{"compound": "Mg-Rh-In compound MgRh₂In", "space_group": "Fm-3m, no. 225", "system": "on the lattice of MgNi2In", "method": "TM", "electronic density of states near the Fermi level (within about 0.2 eV) [states/eV per atom]": 0.293, "mean carrier speed at the Fermi energy [10⁵ m/s]": 7.604}
{"compound": "InGa₄P₂Sb₃", "space_group": "R3m, no. 160", "system": "at 1 GPa", "method": "LDA", "mean atomic volume [Å^3/atom]": 25}
{"compound": "In2AlPSb2", "space_group": "Cm", "system": "at 4 GPa", "method": "r²SCAN", "remark": "without LO-TO splitting", "highest optical phonon frequency at Γ [cm^-1]": 442}
{"compound": "Co-Ni-In compound CoNi₂In₃", "space_group": "P4/mmm, no. 123", "method": "LAK", "electronic density of states near the Fermi level (within about 0.2 eV) [states/eV per atom]": 0.387, "spin polarisation near the Fermi level [%]": -19.81, "largest local magnetic moment (spin contribution) [μ_B]": 1.463}